Computed values

Ni3Te2 (P21/m) | DFT (r2SCAN) | formation energy per atom: -0.15 eV per atom
Ga3Hg8Cu4AgS16 (I-4) | DFT (r2SCAN) | formation energy per atom: -0.38 eV per atom
α-Co (P63/mmc) | DFT (r2SCAN) | formation energy per atom: 0.03 eV per atom; vs experimental value: Co (face-centered cubic, Fm-3m): formation enthalpy 0.11 kcal/mol, or 0.00477 eV/atom (298 K, relative to hexagonal Co)
GaMgH5 (Pnma) | DFT (r2SCAN) | formation energy per atom: -0.06 eV per atom
Ce3Te4 (I-43d) | DFT (r2SCAN) | formation energy per atom: -1.77 eV per atom; vs experimental value: formation enthalpy -1140 kJ/mol, or -1.69 eV/atom (calorimetry)
Cr3Al2B2 (Cmmm), no spin | DFT (r2SCAN) | formation energy per atom: -0.18 eV per atom
HgCaO2 (R-3m) | r2SCAN+rVV10 | formation energy per atom: -1.82 eV per atom
Ag2Pd15La2 (R-3m) | DFT (r2SCAN) | formation energy per atom: -0.38 eV per atom
Ag40LaSb7S32 (Cm) | r2SCANh | formation energy per atom: -0.27 eV per atom
InHgY (P63mc) | DFT (r2SCAN) | formation energy per atom: -0.62 eV per atom
Hg24Mg8Te32Br (R3m), spin polarization neglected | r2SCAN+rVV10 | formation energy per atom: -0.34 eV per atom
ZnPd15Th4 (P4/mmm) | DFT (r2SCAN) | formation energy per atom: -0.85 eV per atom